Formula	Space group	Method	Result
La2CoTiO6	C2/m	r²SCAN+U	volume 12.3 Å³/atom
Ca2CoO4	P21/c	r²SCAN+U	density 4.05 g/cm³; energy above competing phases 78 meV/atom